First-principles data

Crystal & Theory & Remark & Energy relative to an adatom on the pristine sheet, at its deepest site [eV] \\
\hline
one P atom on free-standing monolayer h-BN with a four-atom hole (one N and its three neighbours) & r2SCAN+rVV10 & barely checked against measurements; bonds of the sheet break open & -8.32 \\